Cu2NiAl3 (P4/mmm) by optPBE-vdW => volume 13.0 Å³ per atom
trigonal F6NaRbRu (P312, no. 149) by DFT (LDA) => formation energy per atom -2.51 eV per atom
trigonal GaN2Y (P-3m1, no. 164) by MACE-MPA-0+D3(BJ) (machine-learned potential) => second-order elastic constant C44 77.46 GPa, VRH Poisson's ratio 0.299
Ba2BiTaO6 (R-3) by DFT-r2SCAN (remark: doubtful: it includes the strain energy of another functional's geometry) => relative total energy (Fm-3m phase taken as zero) -14.16 meV atom⁻¹
trigonal Br3ClH2Sc2 (P3m1, no. 156) by r2SCAN+D3(BJ) => calculated bandgap energy 2.97 eV
hexagonal CCuNS (P6_3mc, no. 186), [11-20] axis strained uniaxially by -3% by DFT-PBEsol => hole eff. mass (directional harmonic avg.) 0.772 m0, strain energy 1.874 meV atom⁻¹, stress along the uniaxial loading direction (positive for tension) -1.133 GPa
hexagonal DyHS (P-6m2, no. 187) by DFT-PBEsol => DOS within ~0.2 eV of EF 2.145 states/eV per atom, Fermi-surface average of vF 0.293 10⁵ m/s, near-EF spin polarization -99.14 %, highest spin magnetic moment among all atomic sites 4.836 μ_B
cubic BMn6Zr2 (Fm-3m, no. 225), 120° spin structure by DFT-PBEsol => volume 12.4 Å³ per atom
tetragonal Al4IrPt3Sr2 (P-4m2, no. 115) by vdW-DF-C09 => volume 19.3 Å³ per atom
tetragonal HfIn6Zr (P4/mmm, no. 123) by DFT-r2SCAN => crystallographic density Dx 8.978 g/cc, mean nearest-neighbour (NN) spacing 3.051 angstrom, a 4.314 angstrom, c-axis length 19.05 angstrom
tetragonal ClCs2F5NaV (I4mm, no. 107) by PBEsol+DMFT => largest lasting magnetic moment of any d shell in the paramagnetic regime 1.969 μ_B, largest instantaneous d-shell magnetic moment 2.096 μ_B
rhombohedral PdPt3Se8 (R-3, no. 148), ε_biax = +1.6% in the (0001) plane by GFN1-xTB (tight binding) => volume 20.0 Å³ per atom